DFT results

OFR2 predicts that Ni₂W in Immm, orthorhombic has a N(E) within ~0.2 eV of EF of 0.598 states/eV per atom and an average vF of 4.156 10⁵ m/s.
DFT (PBEsol) gives Pd₃Sc₂Ca in P4/mmm, tetragonal (keeping the CaSc₂Ni₃ lattice) a N(E) within ~0.2 eV of EF of 0.543 states/eV per atom.
HISS gives GaCu₂TiLa in I-4m2, tetragonal (remark: doubtful: it relaxed to a cell whose proportions differ from the given one's by over 8%) a N(E) within ~0.2 eV of EF of 0.451 states/eV per atom.
DFT (PBEsol) predicts that AuPdSb₂ in P-3m1, trigonal has a N(E) within ~0.2 eV of EF of 0.400 states/eV per atom, an average vF of 7.451 10⁵ m/s, a GH of 20.50 GPa, an E_Hill of 57.81 GPa, a second-order elastic constant C11 of 133.1 GPa and a second-order elastic constant C12 of 105.7 GPa.
hybrid DFT (HSE06) predicts that In₃V₂ in C2/m, monoclinic has a N(E) within ~0.2 eV of EF of 0.348 states/eV per atom, a GH of 41.55 GPa, an E_Hill of 107.8 GPa, a Poisson's ratio (Hill) of 0.297, a longitudinal wave speed cL in a polycrystal of 4.305 km s⁻¹ and a polycrystalline transverse sound velocity of 2.312 km s⁻¹.
DFT-LDA predicts that AgCu2AlS4 in I-42m has a N(E) within ~0.2 eV of EF of 0.731 states/eV per atom.
optB88-vdW gives SnNbHf in I4mm, tetragonal a N(E) within ~0.2 eV of EF of 0.964 states/eV per atom and an average vF of 2.474 10⁵ m/s.
vdW-DF-cx predicts that VNbN₂ in Imm2, orthorhombic ([001] axis strained uniaxially by -1.2%) has a N(E) within ~0.2 eV of EF of 0.144 states/eV per atom.
DFT-LDA predicts that BiNiY in P6₃/mmc, hexagonal (remark: doubtful: the k-mesh, or the interpolation on it, may be too coarse) has a N(E) within ~0.2 eV of EF of 0.417 states/eV per atom.
DFT (r2SCAN) predicts that HfMoS3Te in P3m1 has a N(E) within ~0.2 eV of EF of 0.303 states/eV per atom.
AM05+SOC predicts that Bi2O2Te in I4/mmm (+3% uniaxial strain along [001]) has a N(E) within ~0.2 eV of EF of 0.110 states/eV per atom.
DFT-LDA predicts that Ga₂V₆C in Immm, orthorhombic (remark: doubtful: the result may owe much to the strain of another method's geometry) has a N(E) within ~0.2 eV of EF of 0.834 states/eV per atom.
WC predicts that MoB₂ in Pmmn, orthorhombic has a N(E) within ~0.2 eV of EF of 0.199 states/eV per atom.
rSCAN gives Heusler GaCo₂Fe a N(E) within ~0.2 eV of EF of 0.395 states/eV per atom, an average vF of 4.918 10⁵ m/s, a spin polarization near the Fermi level of -6.39 % and a largest local magnetic moment (spin contribution) of 2.922 Bohr magnetons.
DFT (PBEsol) predicts that ZnCoRuHf in F-43m, cubic (keeping the HfRuCoAl lattice) has a N(E) within ~0.2 eV of EF of 1.016 states/eV per atom, an average vF of 2.758 10⁵ m/s, a largest local magnetic moment (spin contribution) of 0.000 Bohr magnetons, a direction-averaged ωp of 4.253 eV and a direction-averaged ρλ of 9.289 10⁻¹⁶ Ω m².
hybrid DFT (HSE06) predicts that RuTi₂Mg₃ in P4/mmm, tetragonal (keeping the Mg₃Sc₂Ru lattice) has a N(E) within ~0.2 eV of EF of 0.804 states/eV per atom.
DFT-LDA predicts that Pb2Zn3S3Te2 in R3m has a N(E) within ~0.2 eV of EF of 0.143 states/eV per atom.
DFT-LDA predicts that Mo₃Ti in P4/mmm, tetragonal has a N(E) within ~0.2 eV of EF of 0.662 states/eV per atom and an average vF of 6.184 10⁵ m/s.
LDA (VWN) predicts that MoTa₃Ge₂C₂ in P3m1, trigonal has a N(E) within ~0.2 eV of EF of 0.381 states/eV per atom.
AM05 gives AuPd₂V in P4/mmm, tetragonal a N(E) within ~0.2 eV of EF of 0.869 states/eV per atom and an average vF of 4.174 10⁵ m/s.
optB86b-vdW predicts that AlGaPd₂Cd₄ in P-6m2, hexagonal has a N(E) within ~0.2 eV of EF of 0.228 states/eV per atom.
LAK predicts that NbRh2Pt in P4/mmm has a N(E) within ~0.2 eV of EF of 0.687 states/eV per atom and an average vF of 3.643 10⁵ m/s.
WC predicts that Ag₃Ca₂ in Immm, orthorhombic (keeping the Ca₂Pd₃ lattice) has a N(E) within ~0.2 eV of EF of 0.514 states/eV per atom.
rVV10 gives BiZrLa in P4/nmm, tetragonal a N(E) within ~0.2 eV of EF of 1.054 states/eV per atom.
HISS+SOC predicts that Ru₂Mo in Cmcm, orthorhombic has a N(E) within ~0.2 eV of EF of 0.681 states/eV per atom.
DFT-LDA predicts that Zr₂S in P6₃/mmc, hexagonal ([0001] axis strained uniaxially by -0.75%) has a N(E) within ~0.2 eV of EF of 0.401 states/eV per atom, a ΔE vs. the undeformed cell of 0.628 meV per atom and a uniaxial stress (+ tensile, − compressive) of -1.690 GPa.
WC predicts that HgMgS₂ in I4₁/amd, tetragonal has a N(E) within ~0.2 eV of EF of 0.151 states/eV per atom.
GAM gives W₃V₂ in R-3m, rhombohedral a N(E) within ~0.2 eV of EF of 0.722 states/eV per atom.
TM predicts that CdPbSb2 in I-42d has a N(E) within ~0.2 eV of EF of 0.104 states/eV per atom.
optB88-vdW gives AgPt₄Ca in F-43m, cubic a N(E) within ~0.2 eV of EF of 0.597 states/eV per atom.
hybrid DFT (HSE06) predicts that ZrRu3C in Pm-3m has a N(E) within ~0.2 eV of EF of 0.203 states/eV per atom.
rev-vdW-DF2 predicts that Ti3TaZn2 in P-3m1 has a N(E) within ~0.2 eV of EF of 1.306 states/eV per atom.